Calculated properties

crystal & system & functional & remark & result \\
\hline
B/P co-doped amorphous silica (3 B and 2 P per 14 Si, Si$_{28}$B$_6$P$_4$O$_{75}$ supercell) & reaction P=O + H2O → P(OH)-OH of one molecule with one P=O bond, at one 1.45 Å bond picked as typical, with the attacked P bonded to O at 1.45, O at 1.57, O at 1.57 and O at 1.58 Å, and the double bond's O to P at 1.45 Å, the 1st of 2 such, before the molecule comes & r2SCAN+rVV10 & the glass is a bond-switching model & Bader charge on P at the site of attack 3.76 e; net charge of the double-bond O atom (Bader partitioning) -1.46 e \\
phosphosilicate glass with one P to eight Si (modelled as Si32P4O74) & reaction P=O + HF → P(F)-OH of one molecule with one P=O bond, at one 1.45 Å bond picked for a low transition state, with the attacked P bonded to 4 O, and the double bond's O to 1 P, in the product & r2SCAN+rVV10 & the glass is a bond-switching model & Bader charge on P at the site of attack 3.80 e; net charge of the double-bond O atom (Bader partitioning) -1.38 e; Bader charge on the F atom of the molecule -0.82 e; QTAIM charge of the transferred H atom 0.66 e \\